First-principles data

(100)-oriented rutile IrO$_{2}$ surface, t$_{film}$ = 9.0 Å by LDA (remark: doubtful: the cells may differ in a second way, such as a distortion that only some of them made, so their differences needn't come from the stated change) → work function Φ 6.6 eV
Cd3 Se2 Te1 (Imm2, orthorhombic) by bond-order (force field) → average volume per atom 30 Å^3/atom
B2 RuAl (Pm-3m, cubic), Re dopant on a Ru site (Re$_{\mathrm{Ru}}$), 1 out of 16 by r²SCAN → ΔE$_{sub}$ 1.3 eV
CsSnSb (P3m1), Se substituting for Sb, 1 in 9 by GGA-PBEsol → calculated ε(lowest unoccupied) − ε(highest occupied) 0.000 eV
Al1 B5 N6 (C2, monoclinic), In dopant on a B site (In$_{\mathrm{B}}$) (site 2 of 3), 1 out of 20 by r²SCAN → a 8.497 Å, b-axis length 3.825 Å, c lattice constant 5.362 Å, doped-site bond distance d$_{avg}$, averaged over the 4 nearest neighbours 1.999 Å, change in average atomic volume 4.848 %
Al4 Ni5 Sc1 (P4/mmm, tetragonal), Cu dopant on a Ni site (Cu$_{\mathrm{Ni}}$) (14-fold site), 1 out of 20 by r²SCAN → a 2.890 Å, c lattice constant 14.98 Å, doped-site bond distance d$_{avg}$, averaged over the 14 nearest neighbours 2.675 Å, change in average atomic volume 0.431 %
Ni2 Si2 Ta1 Ti1 (Amm2, orthorhombic) by r2SCAN+SOC → average DOS within approximately ±0.4 eV of the Fermi level 0.582 states/eV per atom
Br6 Na1 Rb2 Rh1, (10-10) surface slab, approximately 13 Å thick, indexed in the ordered unit cell, with K on the outermost Rb sites by GGA-PBEsol → electron affinity (EA) 3.8 eV